W_Cu defect 4.1 Å below the Cu(111) surface by RPBE on rescaled rev-vdW-DF2 geometries (remark: the same calculation in rev-vdW-DF2 missed its lab check on pure metals) -> energy to replace one copper atom with tungsten using the elemental solids as reservoirs 2.14 eV